First-principles data

* FeF₂ in Pbca: r²SCAN+U net magnetic moment 0.00 μB/atom; vs experiment: FeF2 (amorphous): saturation moment per atom 1.3 μB (film, approximate; saturated at high field, below 21 K, magnetization)
* CrSiTe₃ in R3̄: r²SCAN+rVV10 hole mass in the heaviest direction 12.01 mₑ, holes' distance to the next band at their edge 0.00 eV, electrons' least distance to the next band, among the states near their edge 0.44 eV, holes' least distance to the next band, among the states near their edge 0.00 eV
* CsZnInTe₃ in Amm2: r²SCAN theoretical band gap 1.65 eV
* BaCu₂S₂ in P3̄m1: r²SCAN+rVV10 formation energy -1.05 eV/atom
* Na₄Al₃BS₈ in P4̄: r²SCAN+rVV10 net magnetic moment 0.00 μB/atom
* Ti3B4 in Immm: r²SCAN density 4.58 g/cm³, energy above competing phases -3 meV/atom, cohesive energy 6.54 eV/atom, states at Fermi level 0.30 per eV per atom; vs experiment: density 4.56 g/cm³ (orthorhombic, theoretical density)
* Na₂Ga₂As₂O₇ in P3̄: r²SCAN+rVV10 volume 14.8 Å³/atom
* Pb(BF₄)₂ in P4̄, wavelength: 1064: crystal optics for second-harmonic generation (r²SCAN+rVV10's bands, shifted to HSE06's gap) walk-off of the best phase-matched direction at 1064 nm 0.4 degrees, birefringence at 1064 nm 0.014, shortest phase-matched harmonic 477 nm
* α-ZrNCl: Boltzmann equation in r²SCAN+rVV10 mean lattice thermal conductivity at 300 K by the Boltzmann equation in r2SCAN 11.30 W/(m K)
* Y4P3 in Pm-3m: r²SCAN density 4.21 g/cm³, energy above competing phases 68 meV/atom, cohesive energy 5.35 eV/atom, states at Fermi level 0.66 per eV per atom
* RbNaF₂ in P4/nmm: r²SCAN+rVV10 formation energy -2.90 eV/atom
* LiPdH in P4mm: r²SCAN density 6.46 g/cm³, states at Fermi level 0.22 per eV per atom